{"formula": "alpha-aluminium oxide", "sg": "R3̄c", "case": "Mg–C defect pair (Mg_Al–C_O), charge -1, spin 1, about C1 symmetry, nucleus: Al with 5 O at 1.87 to 2.01 Å and 1 C at 1.90 Å, 1.9 Å from the atom with the most spin", "xc": "DD-PBE0 on HSE06 geometries", "remark": "the isotropic part lacks core polarization", "a_iso(²⁷Al) [MHz]": -27.4, "²⁷Al dipolar hyperfine coupling b (A_∥ = a_iso + 2b) [MHz]": 1.38}
{"formula": "AlN (aluminium nitride)", "case": "Ti–S defect pair (Ti_Al–S_N), charge 0, spin 1, about C3v symmetry, nucleus: Al with 4 N at 1.89 to 1.93 Å, 4.35 Å from the atom with the most spin", "xc": "PBEsol on HSE06 geometries", "remark": "the isotropic part lacks core polarization", "a_iso(²⁷Al) [MHz]": -1.65, "²⁷Al dipolar hyperfine coupling b (A_∥ = a_iso + 2b) [MHz]": -0.09}
{"formula": "ferroelectric orthorhombic hafnium dioxide", "case": "H–Al defect pair (Hᵢ–Al_Hf), charge -1, spin 1/2, about C1 symmetry, nucleus: Al with 6 O at 1.87 to 2.04 Å, part of the defect, 3.9 Å from the atom with the most spin", "xc": "HSE06 hybrid DFT", "remark": "this charge is never the stable one; the electron may be partly the host's own; the isotropic part lacks core polarization", "a_iso(²⁷Al) [MHz]": 1.23, "²⁷Al dipolar hyperfine coupling b (A_∥ = a_iso + 2b) [MHz]": 0.35}
{"formula": "alpha-quartz germanium oxide", "case": "Al–Al defect pair (Al_Ge–Al_Ge), charge -1, spin 1/2, about C1 symmetry, nucleus: Al with 4 O at 1.72 to 1.83 Å, part of the defect, 1.83 Å from the atom with the most spin, mean of 2 alike", "xc": "HSE06 hybrid DFT", "remark": "the isotropic part lacks core polarization", "a_iso(²⁷Al) [MHz]": -24.9, "²⁷Al dipolar hyperfine coupling b (A_∥ = a_iso + 2b) [MHz]": 1.24}
{"formula": "HfSiO4", "sg": "I41/amd", "case": "Al on Si's site next to interstitial H, charge +1, spin 1/2, about C1 symmetry, nucleus: Al with 4 O at 1.68 to 1.81 Å, part of the defect, 1.81 Å from the atom with the most spin", "xc": "HSE06 hybrid DFT", "remark": "the isotropic part lacks core polarization", "a_iso(²⁷Al) [MHz]": -20.7, "²⁷Al dipolar hyperfine coupling b (A_∥ = a_iso + 2b) [MHz]": 1.47}
{"formula": "antiferrodistortive strontium titanium oxide", "case": "F–Al defect pair (F_O–Al_Ti), charge +1, spin 1/2, on the O site with 4 Sr and 2 Ti at a mean 2.49 Å, about C1 symmetry, nucleus: Al with 5 O at 1.87 to 1.88 Å and 1 F at 2.00 Å, part of the defect, 1.87 Å from the atom with the most spin", "xc": "DD-PBE0 on HSE06 geometries", "remark": "some of the distortion may be the host's own; the isotropic part lacks core polarization", "a_iso(²⁷Al) [MHz]": -25.1, "²⁷Al dipolar hyperfine coupling b (A_∥ = a_iso + 2b) [MHz]": -0.61}